DFT results

formula, system, functional, remark, adsorption-induced vacuum level shift ΔE_vac (relative to the surface without adsorbate) [eV]
clean (001)-oriented monoclinic HfO2 surface, "reacted hexafluorobutadiene (split into C4F4 (on Hf and O) and 2 × F (on Hf)), coverage 0.95 per nm²", r2SCAN on r2SCAN+rVV10 geometries, "the surface is metastable, as it has a lower form; other products may be lower", 0.36
AlN(10-10) with one NH2 on each surface Al atom and one H on each surface N atom, "adsorbed product of the step N-H* + Sn(NMe2)4 → N-Sn(NMe2)3* + HNMe2, coverage 1.08 per nm²", r2SCAN on r2SCAN+rVV10 geometries, the product may have lower forms, 0.75